{"formula": "La2VIr4Si3", "sg": "P-4m2", "case": "Ge_Si center (5-fold site), 1 in 9", "xc": "HSE06 hybrid DFT", "remark": "doubtful", "M_tot per cell [Bohr magnetons]": 4.715}
{"formula": "Lu2Si2O7", "sg": "C2/m", "case": "H substituting for O (site 3 of 3), 1 in 28", "xc": "r2SCAN meta-GGA", "M_tot per cell [Bohr magnetons]": 1, "largest atomic spin magnetic moment [Bohr magnetons]": 0.097}
{"formula": "Ba2SrSeO6", "sg": "Fm-3m", "case": "Br_O center, 1 in 24", "xc": "GGA-PBEsol", "M_tot per cell [Bohr magnetons]": 1, "largest atomic spin magnetic moment [Bohr magnetons]": 0.143}
{"formula": "SnS2", "sg": "I-42d", "case": "Bi substituting for Sn, 1 in 10", "xc": "PBEsol+D3", "M_tot per cell [Bohr magnetons]": 1, "largest atomic spin magnetic moment [Bohr magnetons]": 0.203}
{"formula": "KCrO2", "sg": "C2/m", "case": "Pt_Cr center, 1 in 8", "xc": "r²SCAN+SOC", "remark": "doubtful: the run may have ended in a false, metastable or unconverged electronic or spin state", "M_tot per cell [Bohr magnetons]": 2.035}
{"formula": "TiSi3O8", "sg": "C2", "case": "v_Si× center (site 1 of 2), 24-atom cell", "xc": "r2SCAN meta-GGA", "M_tot per cell [Bohr magnetons]": 2, "largest atomic spin magnetic moment [Bohr magnetons]": 0.674}
{"formula": "HfSeH2", "sg": "R3m", "case": "Sb_Se center, 1 in 16", "xc": "HISS", "remark": "doubtful", "M_tot per cell [Bohr magnetons]": 0.250, "largest atomic spin magnetic moment [Bohr magnetons]": 0.062}
{"formula": "BaCoS2O8", "sg": "R-3", "case": "neutral Co vacancy, 48-atom cell", "xc": "HLE16", "M_tot per cell [Bohr magnetons]": 11, "largest atomic spin magnetic moment [Bohr magnetons]": 2.804}
{"formula": "ordered In0.875Ga0.125As0.125Sb0.875", "sg": "P1", "case": "v_In× center (site 1 of 7), 48-atom cell", "xc": "AM05", "remark": "doubtful", "M_tot per cell [Bohr magnetons]": 0.161, "largest atomic spin magnetic moment [Bohr magnetons]": 0.023}
{"formula": "Ag2PtF6", "sg": "R-3", "case": "Zn substituting for Ag, 1 in 8", "xc": "GGA-PBEsol", "M_tot per cell [Bohr magnetons]": 0.997, "largest atomic spin magnetic moment [Bohr magnetons]": 0.200}
{"formula": "ordered Mg0.25Zn0.75S", "sg": "I-42m", "case": "Au_Mg center, 1 in 4", "xc": "r²SCAN-L", "remark": "doubtful", "M_tot per cell [Bohr magnetons]": 0.333, "largest atomic spin magnetic moment [Bohr magnetons]": 0.083}
{"formula": "La3AgSnSe7", "sg": "P63", "case": "I substituting for Se (site 2 of 3), 1 in 14", "xc": "WC", "remark": "doubtful: the moment doesn't fit the electron count, so bands are partly filled on this k-mesh", "M_tot per cell [Bohr magnetons]": 0.603, "largest atomic spin magnetic moment [Bohr magnetons]": 0.122}
{"formula": "brownmillerite Ca2Al2O5", "case": "Ag_Ca center, 1 in 8", "xc": "r²SCAN+D3(BJ)-ATM", "M_tot per cell [Bohr magnetons]": 1, "largest atomic spin magnetic moment [Bohr magnetons]": 0.407}
{"formula": "Al4P2AsSb", "sg": "I-4", "case": "Se substituting for P (site 1 of 2), 1 in 8", "xc": "DD-RSH-CAM", "remark": "doubtful", "M_tot per cell [Bohr magnetons]": 0.000, "largest atomic spin magnetic moment [Bohr magnetons]": 0.000}
{"formula": "LaInO3", "sg": "P63/mmc", "case": "Sr_La center, 1 in 6", "xc": "HSE06 hybrid DFT", "M_tot per cell [Bohr magnetons]": 1, "largest atomic spin magnetic moment [Bohr magnetons]": 0.106}
{"formula": "LiFeO3", "sg": "R-3", "case": "neutral H interstitial, 40-atom cell", "xc": "GGA-PBEsol", "remark": "doubtful", "M_tot per cell [Bohr magnetons]": 0.333, "largest atomic spin magnetic moment [Bohr magnetons]": 2.070}